Calculations on calcium platinum bismuth phosphide (CaPt7Bi2P2) [I4/mmm] with r²SCAN yield a Pt 5d orbital occupancy per atom of 9.0, a barycentre of the filled part of the Pt 5d band referenced to the Fermi energy of -3.43 eV, a Bi 6s orbital occupancy per atom of 1.9, a barycentre of the filled part of the Bi 6s band referenced to the Fermi energy of -10.95 eV, a Bi 6p orbital occupancy per atom of 3.0 and a barycentre of the filled part of the Bi 6p band referenced to the Fermi energy of -3.36 eV.

Calculations on C12H16N2O4 [P-1] with r²SCAN+rVV10 yield a N 2p orbital occupancy per atom of 2.7 and a N 2p-band center vs. VBM (occupied states) of -6.61 eV.

With r²SCAN+rVV10, we obtain for C8H40N4O16P4 [P2_1/c] a modulus of rigidity of 12.3 GPa, a Young's modulus of elasticity of 31.2 GPa, a Poisson's ratio σ of 0.26, a crystallographic density D_x of 1.65 g cm⁻³, a bulk modulus B of 21.6 GPa and an elastic anisotropy index Aᵁ of 0.44.

Calculations on intermetallic FeNiRhIr [Pmm2] with r²SCAN yield a density of states at the Fermi level of 0.67 per eV per atom.

Calculations on intermetallic ScNbNi2Sn2 [Pmn2_1] with r²SCAN yield a m_h* along a of 0.51 m_0, a hole effective mass along the c axis of 1.3 m_0 and a hole mass along the b-axis of 5.2 m_0.

Calculations on Eu3Ni13B2 [P6/mmm] with r²SCAN yield a closest Ni–B contact distance of 2.02 Å, a d_NN(Ni–Ni) of 2.42 Å and a closest Eu–Ni contact distance of 2.88 Å.

With r²SCAN, we obtain for intermetallic SrMg2Zn9 [R-3m] a plasma frequency of 4.89 eV, a Fermi-surface rms average of v_F of 7.16 ×10⁵ m/s, a product of resistivity and mean free path of 16.0 ×10⁻¹⁶ Ω m², a minimum plasma energy ħω_p of 4.76 eV, a max. plasma freq. of 4.96 eV and a ρλ along the most favorable axis of 15.3 ×10⁻¹⁶ Ω m².

Calculations on Ba3In2O16P4 [P2_1/c] with HSE yield a calculated band gap of 5.9 eV.

Calculations on ThOsSi3 [I4mm] with r²SCAN yield a formation energy of -0.7 eV atom⁻¹.

Calculations on tantalum niobium sulfide (TaNbS4) [P-6m2] with r²SCAN+rVV10 yield a DOS(E_F) (with SOC) of 0.45 per eV per atom and a cohesive energy E_c including the spin-orbit interaction of 5.68 eV atom⁻¹.

Calculations on cesium sodium plutonium bromide (Cs3NaPu2Br9) [P-3m1] with r²SCAN+U yield a Pu atomic magnetic moment μ(Pu) of 5.17 Bohr magnetons.

Calculations on intermetallic ZrTi6Pb4 [R-3m] with r²SCAN yield a plasma frequency of 1.42 eV, a Fermi-surface rms average of v_F of 1.69 ×10⁵ m/s, a product of resistivity and mean free path of 44.7 ×10⁻¹⁶ Ω m², a minimum plasma energy ħω_p of 1.02 eV, a max. plasma freq. of 1.58 eV and a ρλ along the most favorable axis of 37.4 ×10⁻¹⁶ Ω m².

Calculations on Na3ReO4(OH)2 [P21/m] with HSE yield a calculated band gap of 4.3 eV.

Calculations on intermetallic Sr2Ca2Mg3 [Cmmm] with r²SCAN yield a reflectance (λ = 450 nm) of 55 %, a reflectance (λ = 550 nm) of 57 %, a reflectance (λ = 633 nm) of 58 % and a reflectance (λ = 650 nm) of 58 %.

With r²SCAN, we obtain for intermetallic Sr3Zn3Al2 [Cmcm] a ρλ product along the least favorable axis of 41.4 ×10⁻¹⁶ Ω m².

With r²SCAN, we obtain for Ga4Sn [C2/m] a reflectance (λ = 450 nm) of 75 %, a reflectance (λ = 550 nm) of 77 %, a reflectance (λ = 633 nm) of 80 % and a reflectance (λ = 650 nm) of 80 %.

With r²SCAN+U, we obtain for cesium nickel fluoride (Cs4Ni3F10) [Cmce] a m_e*[100] of 8.2 m_0.

With r²SCAN+rVV10, we obtain for SrMo6Te8 [R-3] a bare Drude plasma energy of 1.11 eV, a lowest unscreened intraband plasma energy over electric-field directions of 0.81 eV, a lowest-energy plasmon of 18.45 eV, a solar-weighted absorptance of an optically thick sample of 61 %, a visible light transmittance of a 10 nm film of 31 % and a hyperbolic window width of 0.00 eV.

Calculations on C8H10CdClN5O2S2 [P21] with r²SCAN+rVV10 yield an average Bader charge of Cl of -0.72 e.

With r²SCAN, we obtain for BiC2Ti3 [P6_3/mmc] an absorption cross section per particle volume (C_abs/V) for a small sphere immersed in water, 400 to 700 nm of 15 μm²/μm³ and an absorption cross section per particle volume (C_abs/V) for a small sphere immersed in water, 700 to 1350 nm of 5.9 μm²/μm³.

Calculations on Co5Pt4 [I4/mmm] with r²SCAN yield a Co 3d orbital occupancy per atom of 7.7, a barycentre of the filled part of the Co 3d band referenced to the Fermi energy of -2.81 eV, a Pt 5d orbital occupancy per atom of 9.0 and a barycentre of the filled part of the Pt 5d band referenced to the Fermi energy of -3.74 eV.

With r²SCAN, we obtain for intermetallic ZrAgInGa [Pmmm] (remark: metallic, and in good metals electrons carry most of the heat) a Pugh's ratio B/G of 1.97, a longitudinal sound velocity v_L of 4.58 km s⁻¹, a S-wave velocity V_S of 2.52 km s⁻¹, an average speed of sound of 2.81 km s⁻¹, a Θ_D of 313 K and a minimum lattice thermal conductivity κ_min of 0.75 W m-1 K-1.

Calculations on barium copper plutonium selenide (BaCuPuSe4) [P2_1/m] with r²SCAN+rVV10 yield a closest Cu–Se contact distance of 2.36 Å, a closest Pu–Se contact distance of 2.86 Å and a closest Ba–Se contact distance of 3.18 Å.

Calculations on intermetallic CaRh2Sn [P4/mmm] with r²SCAN yield an imaginary part of the interband dielectric function at 3 eV of 8.2 and an imaginary part of the interband dielectric function at 5 eV of 9.3.

With r²SCAN, we obtain for Mg4NiCu [P4/mcc] an atomic volume of 17 Å³/atom.

With r²SCAN, we obtain for intermetallic ScMgZrPd [P4mm] a density of states at the Fermi level of 0.94 per eV per atom.

Calculations on cesium lithium molybdenum chloride (Cs2LiMoCl6) [R-3m] with HSE yield a calculated direct band gap of 3.66 eV.

Calculations on intermetallic Sc4FeIr [C2/c] with r²SCAN yield a density of states at the Fermi level of 0.79 per eV per atom.

With r²SCAN, we obtain for intermetallic Sc3Fe7Al2 [R-3m] a V_zz at the Al nucleus of -2.92 ×10²¹ V/m², an asymmetry parameter η of the Al EFG tensor of 0.00, a modulus of the aluminum nuclear quadrupole coupling e²Qq/h of 10.4 MHz and a highest NQR transition frequency for Al of 3.11 MHz.

With r²SCAN, we obtain for intermetallic Ta2Ru3 [I4/mmm] a ρλ product along the least favorable axis of 38.0 ×10⁻¹⁶ Ω m² and a spin polarization of the current of -6 %.

With r²SCAN+U, we obtain for bismuth iron protactinium oxide (BiFePaO5) [C2/c] a Bi 6s orbital occupancy per atom of 1.8, a Bi 6s-band center vs. VBM (occupied states) of -9.45 eV, a Bi 6p orbital occupancy per atom of 1.3, a Bi 6p-band center vs. VBM (occupied states) of -4.80 eV, a Fe 3d orbital occupancy per atom of 6.1 and a Fe 3d-band center vs. VBM (occupied states) of -3.55 eV.

Calculations on sodium chromium uranium selenide (Na2Cr2USe6) [C2/m] with r²SCAN yield a magnitude of the Cr spin magnetic moment with spin-orbit coupling of 2.99 Bohr magnetons, a magnitude of the U spin magnetic moment with spin-orbit coupling of 1.85 Bohr magnetons and a net spin magnetisation including spin-orbit coupling of 7.90 μB per formula unit.